Computed values

At the B3LYP-D4/C-PCM level, the third transition state in the aqueous cleavage of the Mo-O bond of MoO2(OH)-OMoO2OH (a cluster model of MoO3) by HF2⁻ (1 further explicit water, etchant at 1 mol/L, a path on which the metal first binds the new group; at this point: Mo-O breaks and H transfer) shows a Mo–O distance to the leaving group of 2.533 Å and an imaginary frequency (absolute value) of 570 cm^-1.